ZnBa2TeO6 [No. 12] by r2SCAN -> largest principal effective mass of holes 4.36 m0, energy separation to the next band at the valence band maximum 0.12 eV, minimum splitting between the top two valence bands near the VBM 0.04 eV, splitting between the spin-up and spin-down valence band maxima 0.00 eV